Task: estimate the PBEsol result for the (100) surface of TiVO4 [P-421m] (4.6 Å film).
Answer: density of electronic states g(E) within roughly 0.2 eV on either side of the Fermi level 0.376 states/eV per atom, spin polarization near the Fermi level 92.86 % and max. atomic spin moment m_s 0.636 μB

Q: What does PBEsol give for CoCu2 [C2/m]?
A: The density of electronic states g(E) within roughly 0.2 eV on either side of the Fermi level is 0.828 states/eV per atom, the spin polarization near the Fermi level is -56.00 % and the max. atomic spin moment m_s is 1.479 μB.

Q: What does PBEsol give for the (100) MnP-type PtSi surface (5.6 Å thick film)?
A: The density of electronic states g(E) within roughly 0.2 eV on either side of the Fermi level is 0.547 states/eV per atom.

Task: estimate the PBEsol result for CoNiAsSb [P3m1].
Answer: density of electronic states g(E) within roughly 0.2 eV on either side of the Fermi level 0.619 states/eV per atom and average band velocity magnitude at E_F 4.690 10⁵ m/s

Q: What does PBE give for the (001) ZrSi2 surface [Cmcm] (5.5 Å thick film)?
A: The density of electronic states g(E) within roughly 0.2 eV on either side of the Fermi level is 0.518 states/eV per atom.

Task: estimate the PBEsol result for the (110) TiMoSi4 surface [F222] (8.1 Å thick film).
Answer: density of electronic states g(E) within roughly 0.2 eV on either side of the Fermi level 0.515 states/eV per atom

Task: estimate the PBEsol result for the (001) Co3Pd2 surface [C2/m] (12.3 Å thick film).
Answer: density of electronic states g(E) within roughly 0.2 eV on either side of the Fermi level 1.098 states/eV per atom, spin polarization near the Fermi level -75.07 % and max. atomic spin moment m_s 1.934 μB

Q: What does LDA give for the (110) surface of Ti2CrN3 [I4/mmm] (8.4 Å film)?
A: The density of electronic states g(E) within roughly 0.2 eV on either side of the Fermi level is 0.308 states/eV per atom, the spin polarization near the Fermi level is -1.16 % and the max. atomic spin moment m_s is 3.187 μB.

Task: estimate the PBE result for the (11-20) surface of PbSiGe2 [P3m1] (8.5 Å film).
Answer: density of electronic states g(E) within roughly 0.2 eV on either side of the Fermi level 0.357 states/eV per atom

Task: estimate the PBE result for PtSn4 [Ccce].
Answer: density of electronic states g(E) within roughly 0.2 eV on either side of the Fermi level 0.343 states/eV per atom

Task: estimate the PBEsol result for the (101) surface of tetragonal BaFe2As2 [I4/mmm] (11.2 Å film) (remark: doubtful: a missing or small moment may come from starting with too little spin, or none).
Answer: density of electronic states g(E) within roughly 0.2 eV on either side of the Fermi level 1.168 states/eV per atom

Q: What does r2SCAN give for the (110) Hf4ZrC5 surface [C2/m] (12.3 Å thick film)?
A: The density of electronic states g(E) within roughly 0.2 eV on either side of the Fermi level is 0.166 states/eV per atom.

Task: estimate the PBE result for a (100) film of BaSi (about 8 Å thick).
Answer: density of electronic states g(E) within roughly 0.2 eV on either side of the Fermi level 0.869 states/eV per atom

Q: What does PBE give for rutile-type RhO2?
A: The density of electronic states g(E) within roughly 0.2 eV on either side of the Fermi level is 0.617 states/eV per atom.

Q: What does r²SCAN+rVV10 give for the (001) C49 TiSi2 surface [Cmcm] (7.1 Å thick film)?
A: The density of electronic states g(E) within roughly 0.2 eV on either side of the Fermi level is 0.422 states/eV per atom.

Q: What does r2SCAN give for the (100) surface of D023 ZrAl3 [I4/mmm] (10.0 Å film)?
A: The density of electronic states g(E) within roughly 0.2 eV on either side of the Fermi level is 0.375 states/eV per atom.

Task: estimate the PBEsol result for the (11-20) hexagonal TaSi2 surface (8.7 Å thick film).
Answer: density of electronic states g(E) within roughly 0.2 eV on either side of the Fermi level 0.324 states/eV per atom

Task: estimate the PBE result for the (100) Pt2Si surface [I4/mmm] (9.9 Å thick film).
Answer: density of electronic states g(E) within roughly 0.2 eV on either side of the Fermi level 0.448 states/eV per atom

Task: estimate the PBE+D3(BJ) result for a 2D sheet of VSe2 [P-3m1] (1-layer) (remark: not the ground state).
Answer: density of electronic states g(E) within roughly 0.2 eV on either side of the Fermi level 0.542 states/eV per atom, spin polarization near the Fermi level -15.24 % and max. atomic spin moment m_s 0.572 μB

Q: What does PBE give for the (0001) Sr3CrN3 surface [P6_3/m] (13.1 Å thick film) (remark: doubtful)?
A: The density of electronic states g(E) within roughly 0.2 eV on either side of the Fermi level is 0.221 states/eV per atom.

Task: estimate the LDA result for the (001) TiSe surface [Pnma] (12.3 Å thick film).
Answer: density of electronic states g(E) within roughly 0.2 eV on either side of the Fermi level 1.108 states/eV per atom

Task: estimate the PBE result for the (110) HgMgS2 surface [P4/mmm] (10.7 Å thick film) (remark: doubtful).
Answer: density of electronic states g(E) within roughly 0.2 eV on either side of the Fermi level 0.158 states/eV per atom

Q: What does PBE give for a (311) surface slab of Rh (thickness of about 11 Å, with substitution of the outermost Rh by Co) (remark: doubtful)?
A: The density of electronic states g(E) within roughly 0.2 eV on either side of the Fermi level is 1.515 states/eV per atom.

Task: estimate the r2SCAN result for the (100) CuBiOTe surface [P4/nmm] (6.1 Å thick film) (remark: doubtful).
Answer: density of electronic states g(E) within roughly 0.2 eV on either side of the Fermi level 0.149 states/eV per atom

Q: What does PBEsol give for the (100) HfSiO surface [P4/nmm] (6.5 Å thick film) (remark: doubtful)?
A: The density of electronic states g(E) within roughly 0.2 eV on either side of the Fermi level is 0.181 states/eV per atom.

Task: estimate the PBEsol result for LiCd [R-3m].
Answer: density of electronic states g(E) within roughly 0.2 eV on either side of the Fermi level 0.361 states/eV per atom and average band velocity magnitude at E_F 9.767 10⁵ m/s

Q: What does LDA give for the (100) IrPtGeSi surface [Pmn2_1] (10.8 Å thick film)?
A: The density of electronic states g(E) within roughly 0.2 eV on either side of the Fermi level is 0.365 states/eV per atom.

Task: estimate the r2SCAN result for the (110) CsCl-type SiCo surface (17.7 Å thick film).
Answer: density of electronic states g(E) within roughly 0.2 eV on either side of the Fermi level 0.230 states/eV per atom, spin polarization near the Fermi level 19.16 % and max. atomic spin moment m_s 0.968 μB

Q: What does PW91 give for the (11-20) surface of Nb2CN [P3m1] (9.8 Å film)?
A: The density of electronic states g(E) within roughly 0.2 eV on either side of the Fermi level is 0.570 states/eV per atom.

Task: estimate the PBEsol result for the (100) MoRuNi surface [C2/m] (9.3 Å thick film).
Answer: density of electronic states g(E) within roughly 0.2 eV on either side of the Fermi level 1.028 states/eV per atom

Q: What does PBE give for the (010) TiVSi2 surface [Cmmm] (8.4 Å thick film)?
A: The density of electronic states g(E) within roughly 0.2 eV on either side of the Fermi level is 0.778 states/eV per atom.

Task: estimate the LDA result for the (001) ZrVP surface [Pnma] (11.7 Å thick film).
Answer: density of electronic states g(E) within roughly 0.2 eV on either side of the Fermi level 0.746 states/eV per atom